{"compound": "Ti4HgPbC2", "space_group": "P-6m2", "method": "PBE", "remark": "doubtful: it includes the strain energy of another functional's geometry", "formation energy from the elements [eV atom⁻¹]": -0.68}
{"compound": "ordered Mg₀.₅Zn₀.₅O", "space_group": "Pmc2₁, #26", "system": "(0 1 0) face, 11.2 Å film", "method": "PBEsol", "valence band maximum below the vacuum level [eV]": 5.17}
{"compound": "ordered BiNbTe₀.₅Se₃.₅", "space_group": "Pm, #6", "method": "LDA", "computed band gap [eV]": 0.00}
{"compound": "AlCHfTa", "space_group": "P-3m1, #164", "system": "N-on-C substitution (N_C) (next to 6 Ta), 1 in 8", "method": "r2SCAN", "DOS near EF (about ±0.4 eV) [states/eV per atom]": 0.305}